Computed values

When the reaction [C2H3O2]* + MoCl5 → Cl* + [C2H3O2]MoCl4 at a full inhibitor layer of acetic acid (bound by AcOH + NH2* → C2H3O2* + NH3; 4.3 per nm²), less one molecule per cell, on amorphous Si3N4 with 4.3×10¹⁴ cm⁻² NH2 and 4.3×10¹⁴ cm⁻² NH (1.16 nm² periodic slab model) is calculated with rev-vdW-DF2//r2SCAN+rVV10 (remark: not checked against measurements; its edge-sharing tetrahedra may be unusually reactive; one patch of a glass that a learned potential made; the slab has a lower form), the transition-state energy relative to the separated reactants is 0.96 eV, the activation energy Ea referenced to the adsorbed state is 2.10 eV and the reaction energy including product desorption, relative to the separated reactants is -0.12 eV.
When an O atom (neighbours Ga at 1.82 Å (which has 3 O), Zn at 1.95 Å (4 O), In at 2.07 Å (4 O); 2.79 Å from the defect) at an O vacancy (charge +1; the missing O was bonded to 2 In and 1 Ga; nearest metals Ga at 1.7 Å, In at 2.3 Å, In at 2.3 Å, Ga at 3.3 Å and Zn at 3.3 Å) in low-density amorphous structure of InGaZnO4 at 4.75 grams per cubic centimetre is calculated with HSE06 on r2SCAN geometries (remark: a learned potential made the glass; this form is never the stable one in HSE06), the s-like net spin within the atom's PAW radius is 0.009 electrons and the p-projected spin density integrated over the atomic PAW sphere is 0.037 electrons.
We ran r2SCAN+rVV10 on Zr(NMe2)4 adsorbed on hydroxylated monoclinic HfO2(-111), with 2.3 terminal OH and 2.3 bridging OH per nm² (intact molecule, surface coverage 0.76 nm^-2) (remark: not checked against measurements; at best metastable, as a reacted form is lower in r2SCAN+rVV10) and found that its adsorption energy E_ads (negative = exothermic) is -3.22 eV.
We ran r2SCAN+rVV10 on an F atom (in C2H5F4W; bonded to W) of the adsorbed product of the step O-WF5* + BEt3 → O-WEtF4* + BEt2F (earlier: WF6 binds at O-H and loses F as HF) on α-cristobalite SiO2(101) surface with 4.9 single silanol groups per nm² (surface coverage 0.61 nm⁻²) (remark: the product may have lower forms) and found that its d_F-W is 1.84 angstrom and its height h above the top non-H atom of the adsorbate-free slab is 2.4 angstrom.